Simulation summary

At the r²SCAN with HSE06 band edges level, a silicon-on-gallium substitution in orthorhombic ordered Ga0.2Al0.8P [Imm2] shows a transition level above valence band (+1/0) of 2.23 eV and a transition level below conduction band (+1/0) of 0.05 eV.
According to r²SCAN+rVV10, BaBi2F12 [P-1] has an exfoliation energy of 19.9 meV/Å², an exfoliation energy of 32 meV/atom and a layer ionisation energy of 11.07 eV.
At the r2SCAN level, the (111) surface of Fe2CoGa [F-43m] (ending in half a plane of Fe over Ga) shows a work function of 4.24 eV.
At the HSE06 level, the (001) surface of Rb2Gd4Cu4S9 [C2/m] (ending in RbCuS over S, from the bulk band edges) shows an electron affinity of 2.88 eV.
According to r²SCAN with HSE06 band edges, a vacancy on the oxygen sublattice in tetragonal strontium scandium oxide (Sr3Sc2O6) [I4/mmm] (8g site at (0, 0.5, 0.08)) (remark: further charges may be stable) has a transition level above valence band (+2/+1) of 2.88 eV, a transition level below conduction band (+2/+1) of 1.17 eV, a transition level above valence band (+1/0) of 3.65 eV and a transition level below conduction band (+1/0) of 0.39 eV.
According to r2SCAN, Ge and Ta on each other's sites in Ta3Ge [I-4] (charge: 0) has an energy to exchange two nearby atoms of 2.92 eV.
At the r2SCAN level, the (110) surface of Ca3Ni4Ga4 [I-43m] (ending in half a plane of Ca over Ga) shows an outer atoms move out from slab middle (Ca) of -0.11 Å.
At the r2SCAN level, the (001) surface of NiSi3P4 [I-42m] (ending in NiSi over 2 P, from the bulk band edges) shows an ionization energy of 4.48 eV.
At the HSE06 level, a (100)-oriented surface of tetragonal tricadmium silicate (Cd3SiO5) [P4/nmm] (terminated by a half-occupied layer of Cd, with O beneath, from the bulk band edges) shows an electron affinity of 4.00 eV.
According to HSE06, a vacancy on the magnesium sublattice in tetragonal magnesium beryllium sulfide (MgBeS2) [I-42d] has a transition level above valence band (+2/0) of 1.04 eV, a transition level below conduction band (+2/0) of 3.14 eV, a transition level above valence band (0/-2) of 1.75 eV and a transition level below conduction band (0/-2) of 2.43 eV.
At the r²SCAN+rVV10 level, tetragonal AgPb4O4Cl(110) surface [P4/n] (Pb-terminated, with O beneath, from the bulk band edges) shows an electron affinity of 2.41 eV.
At the r2SCAN level, triclinic CaSi2O5(100) surface [P-1] (O-terminated, with Si, O and O beneath, from the bulk band edges) shows an electron affinity of 1.44 eV.
At the r²SCAN+rVV10 with HSE06 band edges level, interstitial H in CsPrS2 [R-3m] (in the growth that favours it most) shows a formation energy with Fermi level in mid gap of 1.31 eV.
According to DD-RSH-CAM, the hydrogen interstitial in monoclinic calcium dialuminate (CaAl4O7) [C2/c] has a transition level above valence band (+1/-1) of 5.83 eV and a transition level below conduction band (+1/-1) of 2.45 eV.
According to PBE0, a calcium-on-zirconium substitution paired with a silicon-on-zirconium substitution in baddeleyite (zirconia) (remark: some electrons of Ca_Zr–Si_Zr(-3) may be the host's own) has a transition level above valence band (-2/-3) of 5.53 eV.
According to HSE06, silver diffusing interstitially in β-silicon nitride [P63/m] (q=0, unpaired electrons: 1) has a migration barrier (along [0 0 1]) of 0.07 eV.
According to r²SCAN with HSE06 band edges, an oxygen-on-phosphorus substitution in tetragonal BeGeP2 [I-42d] has a zero phonon line (hole capture at charge -1) of 1.05 eV, a relaxation energy (hole capture at charge -1) of 0.35 eV, a mean phonon energy (hole capture at charge -1) of 36 meV, a lower bound on the Huang Rhys factor (hole capture at charge -1) of 9.8, a classical barrier to nonradiative capture (hole capture at charge -1) of 0.35 eV and an emission peak if radiative (hole capture at charge -1) of 0.70 eV.
According to r2SCAN, the (010) surface of Gd2Ti2O7 [C2/m] (ending in Gd over 2 O) has a filled surface states above valence top of 0.27 eV and a tensile surface stress averaged over directions of -0.1 N/m.
At the HSE06 level, rhombohedral CaMn(CO3)2(01-12) surface [R-3] (terminated by a half-occupied layer of O, with a half-occupied layer of C2O2, a half-occupied layer of O and CaMn beneath, from the bulk band edges) shows an electron affinity of 1.81 eV.
At the HSE06 level, monoclinic ordered AgAlTe1.5Se0.5(110) surface [C2] (Te-terminated, with Al, Te and Al beneath, from the bulk band edges) shows an ionization energy of 5.89 eV.
At the HSE06 level, a random alloy of SnS0.25Se0.75 [Pnma] shows a gaps to the conduction edge at other points (Γ) of 1.32 eV, a gaps to the conduction edge at other points (near k = (0, 0.49, 0.12)) of 1.37 eV and a gaps to the conduction edge at other points (near k = (0, 0, 0.16)) of 1.45 eV.
At the HSE06 level, a (110)-oriented surface of orthorhombic calcium nickel oxide (Ca3Ni2O7) [Cmc21] (terminated by O (out of CaO), with Ca (out of CaO) and O beneath, from the bulk band edges) shows an ionization energy of 6.75 eV.
At the r²SCAN with HSE06 band edges level, an iodine substitutional in cubic carbon (C) [Fd-3m] shows a unpaired electrons (charge +3) of 0.00, a unpaired electrons (charge +2) of 1, a unpaired electrons (charge +1) of 0.00 and a unpaired electrons (charge 0) of 1.
According to r²SCAN with HSE06 band edges, Se on F's site in BaAgSeF [P4/nmm] (in the growth that favours it most) (remark: further charges may be stable) has a formation energy with Fermi level at valence band top (charge 0) of 2.58 eV and a formation energy with Fermi level at valence band top (charge -1) of 3.34 eV.